| compound | space group | system | functional | result |
|---|---|---|---|---|
| VCdI4 | C2/m | - | HSE06+D3 | lattice parameter a 15.71 Å; b-axis length 4.182 Å; cell parameter along the c axis 7.285 Å; mass density 5.248 g cm⁻³; average nearest-neighbor distance ⟨dNN⟩ 2.887 Å; β angle of the conventional unit cell 117.5 degrees |
| Co-Ag-Cu compound Co3Ag4Cu5 | P3m1, no. 156 | - | PBEsol | lattice parameter a 2.652 Å; cell parameter along the c axis 25.73 Å |
| SnGe2Si9 | Cm, no. 8 | - | r2SCAN | lattice parameter a 17.19 Å; b-axis length 3.936 Å; cell parameter along the c axis 7.874 Å |
| Sc-Ru-Zn-Ga compound Sc4Ru2ZnGa | R-3m, no. 166 | substitutional tin impurity at the zinc site (Sn(Zn)), site fraction 1/4 | r2SCAN | lattice parameter a 4.628 Å; cell parameter along the c axis 22.68 Å; average of the 8 shortest interatomic distances from the doping site 2.906 Å; volumetric strain based on volume per atom 1.335 % |